Simulation summary

1. rhombohedral La2CaSnO6 (R-3), using the La2PbSnO6 cell parameters: HSE06 calculated band gap 5.05 eV
2. tetragonal Au2In3Sb (P-4m2): r2SCAN volume per atom 24.5 Å^3/atom
3. LaCu2Si (R-3m): MACE-MPA-0 (machine-learned potential) B_0 77 GPa
4. cubic IrRhCuGa (F-43m): MN12-L density of states within about 0.2 eV of the Fermi energy 0.770 states/eV per atom, mean Fermi speed 4.538 10⁵ m/s